DD-RSH-CAM predicts that Zn4SSe3 [P3m1] (at 4.5 GPa) has a theoretical band gap of 3.33 eV.